Simulation summary

[HISS] AlNbTiW in F-43m: density of states within about 0.4 eV of the Fermi level = 0.317 states/eV per atom
[HSE06 hybrid DFT] monoclinic LaO4P, neutral H interstitial defect (H_i), 24-atom simulation cell: calculated widest gap near the Fermi level = 4.476 eV, calculated gap between filled and empty levels = 2.228 eV, net spin moment of the cell = 1 μB, largest spin moment on one atom = 0.136 μB [expt.: undoped LaO4P (P21/c): band gap 8.7 eV]
[HISS] F12NiV2 in P-1, atomically thin sheet, layer count 2: net magnetic moment = 0.13 μB per atom
[r2SCAN meta-GGA] FeSb2Zr6 in P31m, Hf-for-Zr substitution (Hf_Zr) (14-fold site), 1 out of 18: lattice constant a = 7.805 Å, lattice constant c = 3.619 Å, mean distance from the doped site to its 2 nearest neighbours = 2.587 Å, change in volume per atom = -0.206 %
[BEEF-vdW] Na2ZnSnSSe3 in Cm: mean electron effective mass = 0.18 electron masses
[PET-MAD-S 1.6 (machine-learned potential)] Mg2Cd4Se5Te in P3m1, Be substituting for Mg (next to 3 Se and 1 Te), 1 in 8: substitution energy = 1.79 eV
[DFT (PBEsol)] SrB2MnO6 in R-3, neutral B vacancy, 40-atom cell: net spin moment of the cell = 9 μB, largest spin moment on one atom = 2.536 μB
[r2SCAN meta-GGA] AuOP2Y2 (110) surface in C2/m, 3.8 Å slab: mean distance to the nearest neighbour = 2.191 Å, distance between the film's outermost nuclei = 3.990 Å, shortest distance between two atoms = 2.064 Å
[r2SCAN+D3(BJ)-ATM] MgS5SeZn5 in P3m1, neutral missing Zn atom (V_Zn) (site 5 of 5), vs. pure elements, 36 atoms/cell: formation energy = 4.73 eV
[HSE06 hybrid DFT] FeMn4Ni15 in P4/mmm, Co-for-Ni substitution (Co_Ni) (site 4 of 6), doped with 6.67% cobalt (remark: doubtful: the cell isn't fully relaxed): density of states within about 0.4 eV of the Fermi level = 0.237 states/eV per atom, spin polarisation near the Fermi level = -3.07 %, net spin moment of the cell = 31.29 μB, largest spin moment on one atom = 3.974 μB
[DFT (PBEsol)] Zn3Al2Zr3N8 in Cm, S substituting for N (site 5 of 6), 1 in 16: calculated widest gap near the Fermi level = 1.579 eV, calculated gap between filled and empty levels = 0.000 eV
[PET-OMat-S (machine-learned potential)] C5Nb2Ti3 in R-3m, neutral missing C atom (V_C) (site 2 of 3), vs. pure elements, 40 atoms/cell: formation energy = 0.53 eV
[r2SCAN+rVV10] Sc4Pd2Al in R-3m, (0001) surface, 14.7 Å film (remark: doubtful: it includes the strain energy of another functional's geometry): surface energy = 1.12 J/m²
[DFT (PBEsol)] HgN2V12Zn3 in I4mm: formation energy = -0.35 eV per atom
[DFT-LDA] Si, substitutional Ru dopant (Ru_Si), 1 out of 54 (remark: doubtful): substitution energy = 1.27 eV
[DFT (PBEsol)] CdGa2HfO6 (10-10) surface in P-3m1, 11.9 Å slab: surface energy = 0.42 J/m²